{"compound": "AlMn5Ta4", "space_group": "No. 123", "method": "r2SCAN", "imaginary part of the dielectric constant due to interband transitions at 3 eV": 23, "imaginary part of the dielectric constant due to interband transitions at 5 eV": 14}
{"compound": "Pt9SrBa2", "space_group": "No. 166", "method": "r2SCAN", "electron occupation of the 5p subshell per barium atom": 5.9, "occupied Ba 5p band centre relative to E_F [eV]": -13.15, "electron occupation of the 5d subshell per platinum atom": 9.1, "occupied Pt 5d band centre relative to E_F [eV]": -3.06}
{"compound": "double perovskite UMgSr2O6", "method": "r2SCAN", "Pugh's ductility index (B/G)": 2.09, "longitudinal sound velocity [km s⁻¹]": 5.54, "shear wave velocity [km s⁻¹]": 2.99, "mean acoustic wave velocity [km s⁻¹]": 3.34, "T_D [K]": 415, "glass limit of κ_lat [W/m-K]": 1.1}
{"compound": "C6H6O5S", "space_group": "No. 14", "method": "r2SCAN+rVV10", "m_e* [m₀]": 5.40}